Calculated properties

Within HSE06@PBE, Cs$_3$TaO$_8$ in I-42m, tetragonal is found to have a calculated band gap of 5.41 eV.